Relaxed structures from a DFT study of interstitial H near the interface of Al2O3 on Al0.25Ga0.75N(0001)

They can include metastable forms and reference structures, such as a clean host or a free molecule. Learned potentials proposed many of the starting structures, and made any amorphous part.

A periodic cell (Al71Ga56H5N75O79, charge -1), relaxed in r2SCAN:
286
Lattice="11.4785 0 0 -0.4415 11.47 0 -0.3357 -0.4538 23.5157" pbc="T T T"
N 3.522 0.883 0.019
N 5.558 3.188 0.024
N 0.441 1.697 0.096
N 8.642 2.458 0.072
N 2.528 4.017 0.13
N 7.831 5.515 0.064
N 0.778 10.11 0.073
N 10.933 4.753 0.153
N 4.7 6.297 0.208
N 6.899 8.587 0.182
N 1.724 7.084 0.293
N 10.042 7.817 0.328
N 3.948 9.34 0.265
N 9.087 10.817 0.275
N 6.596 0.184 0.362
Al 5.21 1.453 0.727
Ga 2.204 2.181 0.712
Ga 7.332 3.736 0.666
Ga 10.438 2.867 0.778
Ga 4.313 4.471 0.769
Ga 1.196 5.247 0.82
Ga 9.571 5.974 0.821
Ga 6.528 6.771 0.783
Ga 2.545 10.631 0.761
Ga 10.867 11.426 0.822
Al 8.446 0.765 0.932
Al 3.477 7.583 0.851
Ga 0.342 8.374 0.855
Ga 8.656 9.059 0.889
Al 5.679 9.864 0.864
H 10.055 1.228 1.463
N 5.161 1.399 2.681
N 2.143 2.171 2.698
N 7.395 3.729 2.685
N 4.311 4.492 2.733
N 6.516 6.802 2.743
N 3.395 7.564 2.741
N 2.554 10.67 2.729
N 8.209 0.68 2.825
N 10.526 3.033 2.767
N 1.243 5.316 2.774
N 9.602 6.029 2.779
N 0.391 8.305 2.802
N 8.717 9.095 2.817
N 5.654 9.892 2.757
N 10.973 11.348 2.791
Al 6.487 0.185 3.348
Al 3.434 0.937 3.333
Ga 5.639 3.195 3.317
Ga 2.539 3.975 3.341
Ga 3.869 9.368 3.346
Ga 0.344 1.703 3.351
Ga 8.745 2.477 3.359
Ga 10.951 4.779 3.402
Ga 7.827 5.502 3.357
Ga 4.747 6.286 3.353
Al 1.681 7.051 3.378
Ga 10.061 7.819 3.383
Ga 6.949 8.585 3.406
Ga 0.816 10.109 3.406
Ga 9.164 10.903 3.394
N 6.505 0.179 5.259
N 3.398 0.9 5.259
N 0.309 1.726 5.326
N 8.779 2.484 5.332
N 5.641 3.217 5.285
N 2.539 3.979 5.303
N 7.806 5.548 5.32
N 4.791 6.317 5.317
N 1.664 7.04 5.283
N 10.031 7.845 5.343
N 3.836 9.389 5.307
N 10.927 4.724 5.371
N 6.985 8.565 5.365
N 0.829 10.123 5.362
N 9.169 10.84 5.36
Ga 8.279 0.684 5.918
Ga 5.167 1.433 5.904
Ga 2.091 2.193 5.944
Al 10.502 2.966 5.948
Ga 7.412 3.737 5.919
Ga 4.316 4.508 5.888
Ga 9.6 6.035 5.926
Al 6.526 6.809 5.91
Ga 3.426 7.585 5.916
Ga 0.344 8.329 5.941
Al 8.731 9.091 5.934
Ga 5.628 9.869 5.918
Al 2.55 10.634 5.929
Ga 11.387 -0.08 5.957
Ga 1.223 5.261 5.956
N 4.267 4.499 7.835
N 6.53 6.811 7.802
N 8.75 9.1 7.835
N 2.567 10.611 7.834
N -0.06 -0.048 7.925
N 8.281 0.709 7.889
N 5.156 1.45 7.861
N 2.056 2.231 7.931
N 10.496 2.909 7.867
N 7.435 3.704 7.88
N 1.252 5.23 7.939
N 9.612 6.018 7.874
N 3.43 7.627 7.875
N 0.345 8.317 7.895
N 5.582 9.877 7.872
Ga 5.625 3.24 8.44
Ga 4.755 6.302 8.414
Ga 6.959 8.621 8.443
Ga 6.5 0.196 8.501
Ga 3.392 0.926 8.513
Al 0.328 1.692 8.542
Al 8.746 2.451 8.462
Al 2.571 3.972 8.481
Ga 10.904 4.723 8.505
Ga 7.836 5.527 8.47
Ga 1.677 7.057 8.51
Ga 10.054 7.797 8.511
Al 3.854 9.381 8.475
Ga 0.805 10.098 8.535
Ga 9.191 10.889 8.498
N 4.764 6.282 10.336
N 8.774 2.469 10.351
N 5.6 3.274 10.38
N 2.651 3.983 10.394
N 7.809 5.539 10.423
N 6.934 8.7 10.38
N 3.852 9.417 10.374
N 9.21 10.886 10.449
N 6.456 0.208 10.468
N 3.364 0.892 10.487
N 0.3 1.685 10.497
N 10.873 4.7 10.483
N 1.69 7.033 10.488
N 10.059 7.762 10.461
N 0.847 10.048 10.505
Ga 7.402 3.717 10.918
Ga 1.232 5.203 10.89
Ga 5.12 1.517 11.031
Al 10.455 2.933 11.046
Al 4.38 4.566 10.987
Ga 6.5 6.867 10.96
Ga 3.492 7.6 10.976
Ga 8.743 9.11 11.003
Al 5.592 9.91 10.992
Ga 8.276 0.686 11.065
Ga 2.08 2.232 11.066
Ga 0.336 8.261 11.148
Al 2.549 10.601 11.114
Ga -0.064 -0.182 11.185
Ga 9.537 6.011 11.177
H 8.307 0.692 12.6
O 4.738 4.768 12.748
O 1.164 4.995 12.721
O 6.594 7.339 12.728
O 5.335 9.905 12.733
O 7.332 3.368 12.753
O 3.868 7.479 12.78
O 9.061 8.96 12.826
O 4.729 2.028 12.852
O 10.403 2.977 12.873
O 2.586 10.782 12.911
O 1.866 2.429 12.987
O 9.001 6.107 13.012
O -0.251 10.724 12.99
O 0.23 7.877 13.053
Al 5.686 3.392 13.627
Al 8.153 7.644 13.559
Al 8.757 2.851 13.748
Al 0.51 3.569 13.671
Al 5.318 8.288 13.699
Al 3.983 6.031 13.804
Al 0.832 6.374 13.788
Al 4.164 10.732 13.834
Al 3.311 2.174 13.989
Al 10.567 9.189 13.954
Al 1.134 11.159 14.188
O 8.681 1.282 14.623
O -0.368 5.344 14.593
O 2.401 6.173 14.655
O 5.537 0.402 14.817
O 4.138 3.55 14.84
Al 9.33 5.704 14.804
O 6.96 8.562 14.754
O 5.099 6.771 14.916
O 4.238 9.303 14.868
O 3.087 0.696 14.995
O 0.429 0.808 15.05
O 9.6 7.605 14.987
O 6.678 2.913 15.087
O 9.021 3.951 15.054
O 0.742 9.656 15.127
O 9.466 10.195 15.117
Al 10.16 0.447 15.257
Al 7.036 1.088 15.44
O 0.867 3.355 15.4
O 7.515 5.85 15.518
Al 7.995 9.546 15.848
Al 6.504 7.234 16.013
Al 7.49 4.139 16.184
Al -0.119 4.74 16.333
Al 4.5 0.759 16.358
Al 2.347 6.358 16.427
O 7.256 11.014 16.41
Al 0.55 1.926 16.553
Al 4.342 3.869 16.587
Al 4.018 9.035 16.561
O 2.503 8.108 16.728
O 10.304 1.273 16.781
O 9.737 5.698 16.806
Al 0.98 9.124 16.783
O 0.726 6.153 16.866
Al 9.645 7.481 16.917
O 6.14 1.344 17.041
O 7.977 8.166 16.976
O 3.802 2.273 17.124
O 5.923 4.426 17.227
O 5.3 7.949 17.215
O 3.257 5.117 17.283
O 10.795 8.794 17.304
O 3.938 10.667 17.292
O -0.214 3.399 17.537
O 8.483 3.703 17.66
Al 7.151 0.294 17.939
Al 9.606 2.386 17.948
O 1.505 1.309 17.982
O 1.562 9.811 18.367
O 8.479 1.114 18.645
Al 9.067 5.254 18.552
Al 3.245 2.239 18.806
O 9.712 7.134 18.858
Al 5.05 7.582 18.939
Al 10.262 9.197 18.998
Al 1.511 -0.085 19.11
Al 5.874 4.555 19.056
O 5.886 10.699 19.076
O 2.078 3.594 19.192
Al 2.918 5.211 19.249
O 3.729 8.733 19.247
O 8.661 10.02 19.183
Al 4.069 10.573 19.221
O -0.645 10.917 19.2
Al 0.254 3.384 19.338
O 4.631 5.923 19.292
O 10.643 4.862 19.434
O 1.686 6.557 19.354
O 3.392 0.534 19.464
O 10.55 2.064 19.479
O 4.743 3.218 19.513
Al 1.937 8.363 19.534
Al 9.832 0.391 19.565
O 7.513 5.137 19.558
Al -0.19 6.567 19.692
Al 7.091 9.587 19.701
O 6.486 7.992 19.786
O 0.122 8.412 19.944
O 1.582 -0.344 21.021
O 6.676 2.013 21.133
O 0.528 3.551 21.214
O 3.033 5.035 21.173
O 3.971 10.528 21.182
O 9.25 0.516 21.275
O 3.375 2.209 21.422
Al 5.197 2.861 21.413
O 8.92 3.783 21.44
O 5.778 4.689 21.406
O 2.04 8.59 21.352
Al 7.58 5.057 21.51
O 10.795 6.26 21.452
O 7.197 9.668 21.465
Al 3.178 0.379 21.563
O 8.006 6.85 21.595
O 4.802 7.56 21.586
O 10.006 9.178 21.573
Al 8.284 2.048 21.731
Al 0.463 9.526 21.652
Al 2.216 3.562 21.77
Al 10.572 4.444 21.784
Al 6.606 7.99 21.755
Al 4.45 5.816 21.859
Al 3.66 8.929 21.92
Al 9.621 7.447 22.019
Al 8.717 10.37 21.999
H 0.141 1.227 22.592
H 1.352 6.649 22.787
H 6.319 -0.283 22.853

A periodic cell (Al71Ga56H5N75O79, net moment 1 μB), relaxed in r2SCAN:
286
Lattice="11.4785 0 0 -0.4415 11.47 0 -0.3357 -0.4538 23.5157" pbc="T T T"
N 3.496 0.886 0.016
N 5.554 3.194 -0.001
N 8.753 2.403 0.119
N 2.523 3.999 0.122
N 10.948 4.8 0.113
N 7.841 5.492 0.065
N 0.797 10.093 0.062
N 0.362 1.681 0.198
N 4.707 6.292 0.204
N 6.919 8.583 0.185
N 6.523 0.118 0.274
N 1.73 7.081 0.279
N 10.036 7.846 0.327
N 3.938 9.322 0.256
N 9.103 10.929 0.332
Al 5.195 1.455 0.714
Ga 2.186 2.176 0.724
Ga 10.484 3.008 0.743
Ga 7.35 3.711 0.671
Ga 4.313 4.469 0.764
Ga 1.216 5.255 0.805
Ga 9.567 6.001 0.81
Ga 6.537 6.758 0.781
Al 3.479 7.571 0.847
Ga 2.563 10.625 0.759
Ga 10.948 11.341 0.806
Al 8.256 0.734 0.871
Ga 0.35 8.354 0.851
Ga 8.661 9.096 0.899
Al 5.658 9.819 0.858
H 6.893 2.041 1.543
N 5.152 1.386 2.687
N 2.145 2.168 2.701
N 10.51 2.97 2.701
N 7.398 3.747 2.71
N 4.311 4.488 2.725
N 6.517 6.801 2.738
N 3.392 7.557 2.735
N 5.654 9.891 2.746
N 2.545 10.665 2.722
N 8.241 0.675 2.767
N 1.234 5.303 2.759
N 9.61 6.016 2.765
N 0.39 8.305 2.794
N 8.72 9.088 2.817
N 10.945 11.37 2.751
Al 6.496 0.178 3.347
Al 3.425 0.927 3.342
Ga 5.63 3.197 3.332
Ga 2.542 3.974 3.343
Ga 3.863 9.363 3.348
Ga 0.358 1.698 3.353
Ga 8.734 2.476 3.359
Ga 10.945 4.745 3.38
Ga 7.832 5.52 3.368
Ga 4.747 6.283 3.353
Al 1.677 7.043 3.376
Ga 10.066 7.808 3.383
Ga 6.947 8.581 3.407
Ga 0.803 10.113 3.397
Ga 9.164 10.886 3.394
N 6.517 0.176 5.246
N 3.398 0.894 5.259
N 0.308 1.721 5.313
N 8.782 2.475 5.318
N 5.641 3.213 5.287
N 2.541 3.975 5.298
N 10.924 4.704 5.342
N 7.809 5.547 5.321
N 4.792 6.313 5.312
N 1.661 7.034 5.275
N 10.032 7.838 5.335
N 3.836 9.386 5.301
N 0.822 10.125 5.344
N 9.17 10.836 5.348
N 6.986 8.561 5.359
Ga 8.283 0.678 5.927
Ga 5.171 1.427 5.905
Ga 2.094 2.191 5.947
Ga 7.414 3.733 5.919
Ga 4.315 4.506 5.894
Ga 9.606 6.025 5.924
Al 6.526 6.807 5.913
Ga 3.426 7.579 5.917
Ga 0.344 8.325 5.938
Al 8.732 9.084 5.933
Ga 5.629 9.866 5.918
Al 2.547 10.629 5.928
Ga 11.387 -0.083 5.962
Al 10.502 2.957 5.95
Ga 1.22 5.253 5.951
N 4.269 4.495 7.835
N 6.533 6.807 7.801
N 8.753 9.096 7.829
N 2.567 10.605 7.828
N -0.058 -0.052 7.921
N 8.285 0.704 7.887
N 5.159 1.444 7.855
N 2.057 2.227 7.926
N 10.498 2.903 7.862
N 7.44 3.698 7.873
N 1.252 5.224 7.928
N 9.619 6.011 7.866
N 3.432 7.622 7.87
N 0.347 8.314 7.888
N 5.584 9.874 7.866
Ga 5.629 3.235 8.441
Ga 4.758 6.298 8.416
Ga 6.962 8.617 8.444
Ga 6.502 0.191 8.504
Ga 3.395 0.921 8.513
Al 0.331 1.687 8.545
Al 8.749 2.447 8.466
Al 2.573 3.968 8.481
Ga 10.908 4.718 8.508
Ga 7.84 5.522 8.47
Ga 1.679 7.052 8.508
Ga 10.058 7.792 8.509
Al 3.856 9.377 8.474
Ga 0.808 10.094 8.538
Ga 9.194 10.883 8.502
N 4.768 6.278 10.336
N 8.778 2.465 10.351
N 5.605 3.27 10.378
N 2.655 3.979 10.392
N 7.813 5.535 10.419
N 6.939 8.696 10.378
N 3.856 9.414 10.371
N 9.215 10.882 10.449
N 6.461 0.204 10.466
N 3.368 0.889 10.484
N 0.304 1.681 10.495
N 10.877 4.695 10.48
N 1.694 7.029 10.483
N 10.063 7.758 10.456
N 0.851 10.045 10.504
Ga 7.407 3.713 10.919
Ga 1.237 5.199 10.891
Ga 5.125 1.513 11.032
Al 10.46 2.929 11.048
Al 4.385 4.562 10.987
Ga 6.504 6.862 10.961
Ga 3.496 7.597 10.977
Ga 8.748 9.106 11.003
Al 5.597 9.906 10.992
Ga 8.28 0.682 11.068
Ga 2.085 2.229 11.068
Ga 0.341 8.256 11.146
Al 2.554 10.599 11.115
Ga -0.06 -0.184 11.187
Ga 9.542 6.008 11.175
H 8.311 0.686 12.602
O 4.746 4.764 12.747
O 1.169 4.991 12.721
O 6.602 7.336 12.728
O 5.342 9.902 12.732
O 7.341 3.365 12.754
O 3.875 7.475 12.78
O 9.07 8.958 12.826
O 4.737 2.025 12.852
O 10.411 2.975 12.874
O 2.595 10.784 12.912
O 1.873 2.424 12.989
O 9.008 6.103 13.008
O 0.237 7.876 13.049
O -0.243 10.726 12.991
Al 5.695 3.389 13.627
Al 8.161 7.641 13.558
Al 0.517 3.565 13.671
Al 5.326 8.286 13.698
Al 8.766 2.847 13.75
Al 3.991 6.028 13.804
Al 0.84 6.374 13.784
Al 4.174 10.73 13.833
Al 10.577 9.19 13.95
Al 3.32 2.171 13.989
Al 1.144 11.159 14.188
O 8.691 1.278 14.626
O -0.359 5.347 14.597
O 2.408 6.17 14.655
O 5.547 0.399 14.818
O 4.145 3.548 14.841
Al 9.338 5.699 14.796
O 6.968 8.557 14.756
O 5.105 6.768 14.92
O 4.247 9.301 14.867
O 3.098 0.696 15
O 9.606 7.597 14.986
O 0.441 0.804 15.059
O 6.686 2.912 15.088
O 9.032 3.947 15.057
O 0.755 9.652 15.122
O 9.478 10.191 15.12
Al 10.169 0.444 15.261
Al 7.046 1.086 15.439
O 0.869 3.354 15.404
O 7.528 5.848 15.522
Al 8.004 9.543 15.847
Al 6.513 7.23 16.012
Al 7.5 4.136 16.183
Al -0.11 4.741 16.332
Al 4.512 0.757 16.357
Al 2.357 6.355 16.424
O 7.267 11.01 16.414
Al 0.557 1.928 16.554
Al 4.35 3.869 16.584
Al 4.033 9.031 16.558
O 2.518 8.103 16.735
O 10.313 1.278 16.785
O 9.75 5.691 16.817
Al 0.995 9.118 16.773
O 0.74 6.146 16.878
Al 9.653 7.474 16.905
O 6.15 1.342 17.041
O 7.99 8.166 16.98
O 3.816 2.273 17.13
O 5.931 4.427 17.227
O 5.314 7.948 17.222
O 3.268 5.119 17.291
O 10.811 8.781 17.296
O 3.954 10.663 17.297
O -0.207 3.41 17.55
O 8.488 3.703 17.668
Al 7.16 0.291 17.937
O 1.514 1.325 17.994
Al 9.61 2.386 17.951
O 1.571 9.81 18.363
Al 9.079 5.251 18.555
O 8.484 1.111 18.653
Al 3.262 2.236 18.809
O 9.726 7.123 18.862
Al 5.065 7.583 18.943
Al 5.887 4.551 19.049
Al 10.274 9.206 18.971
Al 1.521 -0.083 19.101
O 5.899 10.706 19.093
O 2.1 3.595 19.206
Al 2.921 5.223 19.243
O 8.678 10.019 19.197
Al 4.082 10.571 19.216
O -0.633 10.921 19.177
Al 0.274 3.366 19.335
O 4.643 5.921 19.303
O 3.741 8.732 19.262
O 1.685 6.565 19.358
O 3.399 0.527 19.468
O 10.555 2.062 19.482
O 4.784 3.195 19.524
O 10.643 4.848 19.492
Al 1.944 8.369 19.526
Al 9.845 0.388 19.557
O 7.525 5.131 19.566
Al -0.182 6.578 19.692
Al 7.107 9.599 19.72
O 6.495 8.006 19.804
O 0.117 8.432 19.952
O 1.578 -0.343 21.02
O 6.712 2.004 21.208
O 0.54 3.527 21.218
O 3.037 5.038 21.175
O 3.978 10.529 21.191
O 9.288 0.52 21.28
O 2.043 8.588 21.347
O 3.391 2.203 21.418
Al 5.218 2.856 21.403
O 5.789 4.684 21.411
O 8.931 3.774 21.458
Al 7.585 5.047 21.503
O 10.816 6.292 21.457
O 7.231 9.67 21.492
Al 3.177 0.377 21.55
O 8.015 6.84 21.604
O 4.816 7.558 21.596
O 10.014 9.198 21.62
Al 0.467 9.518 21.627
Al 8.337 2.04 21.745
Al 10.588 4.469 21.711
Al 2.231 3.554 21.755
Al 6.619 7.988 21.753
Al 4.461 5.812 21.851
Al 3.664 8.921 21.906
Al 9.624 7.46 22.015
Al 8.738 10.396 22.029
H 0.02 1.203 22.691
H 6.212 -0.37 22.765
H 1.359 6.649 22.773

A periodic cell (Al71Ga56H5N75O79, charge +1), relaxed in r2SCAN:
286
Lattice="11.4785 0 0 -0.4415 11.47 0 -0.3357 -0.4538 23.5157" pbc="T T T"
N 3.489 0.88 0.015
N 2.523 3.995 0.117
N 10.938 4.785 0.103
N 7.846 5.501 0.067
N 0.794 10.087 0.058
N 0.366 1.674 0.2
N 8.731 2.386 0.158
N 4.704 6.297 0.203
N 6.921 8.578 0.188
N 6.54 0.133 0.328
N 1.73 7.076 0.275
N 10.037 7.844 0.319
N 3.948 9.329 0.25
N 9.111 10.919 0.333
N 5.604 3.155 0.454
Ga 2.183 2.172 0.744
Ga 7.478 3.751 0.742
Al 5.15 1.333 0.786
Ga 10.493 2.994 0.756
Ga 4.239 4.541 0.816
Ga 1.199 5.254 0.805
Ga 9.58 6.011 0.813
Ga 6.539 6.76 0.799
Al 3.475 7.584 0.85
Ga 2.55 10.608 0.762
Ga 10.953 11.332 0.815
Al 8.283 0.707 0.902
Ga 0.348 8.35 0.852
Ga 8.665 9.088 0.907
Al 5.668 9.808 0.874
H 5.635 3.147 1.47
N 5.166 1.364 2.728
N 2.155 2.162 2.712
N 10.515 2.961 2.708
N 7.407 3.72 2.739
N 6.518 6.787 2.748
N 3.394 7.554 2.735
N 2.546 10.662 2.722
N 8.236 0.675 2.775
N 4.307 4.489 2.772
N 1.234 5.295 2.756
N 9.609 6.008 2.765
N 0.39 8.299 2.791
N 8.721 9.083 2.82
N 5.659 9.879 2.757
N 10.946 11.365 2.754
Al 6.506 0.162 3.375
Al 3.432 0.916 3.369
Ga 0.363 1.689 3.367
Ga 8.744 2.461 3.387
Ga 5.637 3.186 3.437
Ga 2.534 3.97 3.373
Ga 10.945 4.739 3.39
Ga 7.836 5.504 3.389
Ga 4.747 6.288 3.383
Al 1.677 7.038 3.381
Ga 10.067 7.801 3.392
Ga 6.952 8.569 3.421
Ga 3.864 9.358 3.36
Ga 0.803 10.106 3.405
Ga 9.163 10.882 3.406
N 6.524 0.168 5.266
N 3.401 0.888 5.276
N 0.313 1.714 5.321
N 8.787 2.465 5.336
N 5.645 3.207 5.344
N 2.539 3.969 5.317
N 10.926 4.698 5.346
N 7.812 5.54 5.334
N 4.795 6.311 5.33
N 1.663 7.027 5.276
N 10.034 7.831 5.339
N 3.838 9.381 5.307
N 0.825 10.118 5.347
N 6.99 8.553 5.366
N 9.173 10.83 5.354
Ga 8.289 0.668 5.948
Ga 5.172 1.406 5.936
Ga 4.309 4.51 5.922
Ga 9.61 6.021 5.936
Al 6.531 6.802 5.93
Ga 3.424 7.577 5.93
Ga 0.347 8.319 5.946
Al 8.736 9.078 5.943
Ga 5.633 9.855 5.933
Al 2.547 10.622 5.941
Ga 11.389 -0.09 5.972
Ga 2.094 2.183 5.966
Al 10.509 2.95 5.964
Ga 7.43 3.73 5.95
Ga 1.218 5.251 5.965
N 6.537 6.802 7.811
N 8.756 9.092 7.836
N 2.568 10.599 7.836
N -0.056 -0.057 7.926
N 8.29 0.698 7.9
N 5.163 1.435 7.875
N 2.061 2.221 7.937
N 10.504 2.898 7.871
N 7.447 3.694 7.893
N 4.271 4.492 7.852
N 1.254 5.22 7.936
N 9.623 6.007 7.874
N 3.432 7.618 7.876
N 0.35 8.309 7.891
N 5.587 9.867 7.876
Ga 4.76 6.298 8.426
Ga 6.508 0.182 8.518
Ga 3.397 0.913 8.524
Al 8.757 2.44 8.479
Ga 5.633 3.229 8.451
Al 2.573 3.964 8.493
Ga 10.911 4.714 8.517
Ga 7.845 5.521 8.482
Ga 1.68 7.048 8.517
Ga 10.061 7.789 8.516
Ga 6.967 8.612 8.455
Al 3.858 9.371 8.483
Ga 0.808 10.088 8.545
Ga 9.199 10.877 8.514
Al 0.334 1.681 8.554
N 4.769 6.278 10.34
N 8.785 2.459 10.36
N 5.611 3.265 10.384
N 2.657 3.975 10.399
N 7.817 5.534 10.426
N 6.942 8.691 10.386
N 3.857 9.408 10.376
N 6.467 0.197 10.476
N 3.372 0.884 10.491
N 0.308 1.675 10.501
N 10.882 4.692 10.487
N 1.695 7.026 10.489
N 10.066 7.758 10.46
N 0.85 10.041 10.507
N 9.217 10.878 10.457
Ga 7.415 3.711 10.918
Ga 1.241 5.197 10.896
Ga 5.131 1.507 11.03
Al 10.467 2.925 11.049
Al 4.39 4.56 10.984
Ga 6.505 6.858 10.966
Ga 3.496 7.593 10.983
Ga 8.75 9.102 11.009
Al 5.598 9.899 10.996
Ga 8.285 0.678 11.077
Ga 2.089 2.223 11.067
Ga 0.343 8.255 11.15
Al 2.554 10.591 11.113
Ga -0.059 -0.189 11.193
Ga 9.547 6.008 11.173
H 8.317 0.687 12.611
O 4.765 4.771 12.737
O 1.179 4.991 12.729
O 6.592 7.33 12.735
O 5.335 9.893 12.734
O 4.748 2.02 12.849
O 7.356 3.368 12.752
O 3.866 7.465 12.788
O 9.062 8.957 12.832
O 10.424 2.975 12.875
O 2.586 10.77 12.906
O 1.875 2.418 12.991
O 9.017 6.115 13.003
O -0.25 10.723 13
O 0.24 7.88 13.051
Al 5.705 3.394 13.606
Al 8.148 7.64 13.558
Al 8.783 2.848 13.738
Al 0.531 3.56 13.665
Al 5.313 8.281 13.697
Al 3.992 6.014 13.807
Al 0.851 6.381 13.781
Al 4.164 10.726 13.824
Al 3.329 2.166 13.973
Al 10.569 9.181 13.952
Al 1.143 11.149 14.182
O 8.699 1.288 14.63
O -0.348 5.369 14.608
O 2.408 6.171 14.668
O 5.562 0.387 14.805
O 4.134 3.571 14.803
Al 9.354 5.714 14.774
O 6.961 8.562 14.758
O 5.1 6.763 14.928
O 4.232 9.3 14.866
O 3.111 0.678 14.975
O 9.048 3.956 15.044
O 9.623 7.608 14.989
O 0.44 0.799 15.067
O 6.684 2.916 15.078
O 0.758 9.653 15.133
O 9.475 10.188 15.128
Al 10.166 0.438 15.26
Al 7.051 1.094 15.427
O 0.854 3.355 15.406
O 7.552 5.872 15.48
Al 7.997 9.545 15.846
Al 6.512 7.23 16.002
Al 7.523 4.155 16.133
Al 4.524 0.741 16.318
Al -0.117 4.744 16.333
Al 2.35 6.354 16.431
O 7.27 11.019 16.415
Al 0.53 1.931 16.535
Al 4.351 3.879 16.536
Al 4.025 9.03 16.552
O 10.302 1.271 16.793
O 9.748 5.699 16.829
O 2.51 8.102 16.76
Al 0.991 9.128 16.784
O 0.745 6.125 16.919
Al 9.654 7.483 16.896
O 6.14 1.347 17.031
O 3.797 2.27 17.035
O 7.99 8.167 16.982
O 5.935 4.495 17.124
O 5.315 7.961 17.219
O 3.269 5.106 17.29
O 10.812 8.783 17.316
O 3.942 10.668 17.294
O -0.218 3.407 17.553
O 8.47 3.713 17.657
Al 7.153 0.298 17.927
O 1.517 1.315 17.98
Al 9.594 2.391 17.95
O 1.573 9.823 18.379
Al 9.074 5.262 18.548
Al 3.113 2.186 18.637
O 8.461 1.13 18.668
Al 5.898 4.631 18.904
O 9.722 7.126 18.88
Al 5.066 7.609 18.939
Al 10.258 9.198 18.989
Al 1.501 -0.092 19.127
O 5.887 10.726 19.093
O 2.091 3.576 19.195
Al 2.928 5.215 19.217
O 8.664 10.034 19.207
Al 4.069 10.587 19.202
O -0.646 10.921 19.207
O 4.797 3.25 19.332
Al 0.256 3.371 19.34
O 4.655 5.94 19.282
O 3.74 8.745 19.273
O 1.69 6.559 19.372
O 3.397 0.575 19.474
O 10.552 2.058 19.482
O 10.622 4.838 19.512
Al 1.946 8.366 19.528
Al 9.824 0.393 19.565
O 7.498 5.136 19.556
Al -0.181 6.576 19.696
Al 7.091 9.621 19.73
O 6.492 8.022 19.808
O 0.121 8.433 19.96
O 1.595 -0.321 21.03
Al 5.199 2.882 21.023
O 3.052 5.025 21.145
O 0.553 3.524 21.218
O 3.984 10.541 21.184
O 9.248 0.529 21.291
O 6.628 1.986 21.305
O 2.048 8.598 21.348
O 5.755 4.612 21.45
Al 3.212 0.396 21.548
O 3.524 2.251 21.472
O 8.897 3.749 21.461
Al 7.56 5.032 21.503
O 10.811 6.282 21.461
O 7.216 9.677 21.505
O 8.001 6.824 21.601
O 4.817 7.544 21.598
O 10.003 9.195 21.611
Al 0.47 9.522 21.626
Al 10.575 4.455 21.698
Al 8.289 2.028 21.778
Al 2.253 3.556 21.75
Al 6.617 7.987 21.754
Al 4.46 5.799 21.851
Al 3.672 8.925 21.897
Al 9.615 7.452 22.006
Al 8.732 10.393 22.031
H 0.03 1.199 22.694
H 6.223 -0.331 22.817
H 1.355 6.647 22.77
